Calculated properties

| compound | system | functional | remark | log10 of the net rate per site in s⁻¹ at 150 °C, for this reaction in the absence of competing ones | log10 of the net rate per site in s⁻¹ at 250 °C, for this reaction in the absence of competing ones | log10 of the net rate per site in s⁻¹ at 350 °C, for this reaction in the absence of competing ones | log10 of the net rate per site in s⁻¹ at 450 °C, for this reaction in the absence of competing ones |
|---|---|---|---|---|---|---|---|
| methylated amorphous SiO2 (a model of SiOCH), with 2.8 Si-CH3 and 1.4 OH per nm² | reaction O-H* + SiH3(NSi2H6) → O-SiH3* + disilazane, 1.45 nm² cell, gas at 10 Pa | transition-state theory on ωB97M-V//r²SCAN+rVV10 | r2SCAN+rVV10 missed its lab check on sticking probabilities; one patch of a glass that a learned potential made; the slab may have a lower form | -7.0 | -5.9 | -5.1 | -4.6 |